DFT results

DFT-r2SCAN predicts that monoclinic Y₆PtS₅ (C2/m) has a stiffness coefficient c11 of 151 GPa, a stiffness coefficient c12 of 43.2 GPa, a stiffness coefficient c13 of 59.2 GPa, a stiffness coefficient c22 of 152 GPa, a stiffness coefficient c23 of 59.6 GPa and a stiffness coefficient c33 of 136 GPa.
DFT-r2SCAN predicts that monoclinic Cu₃POSe₃ (Cm) has a stiffness coefficient c46 of -8.7 GPa.
DFT-r2SCAN predicts that NdCoGa (Pnma) has a stiffness coefficient c11 of 131 GPa, a stiffness coefficient c12 of 31.9 GPa, a stiffness coefficient c13 of 50.2 GPa, a stiffness coefficient c22 of 146 GPa, a stiffness coefficient c23 of 46.2 GPa and a stiffness coefficient c33 of 106 GPa.
DFT-r2SCAN gives cubic Sr₄Rh₇P₆ (Im3̄m) a stiffness coefficient c11 of 140 GPa, a stiffness coefficient c12 of 73.5 GPa and a stiffness coefficient c44 of 77.4 GPa.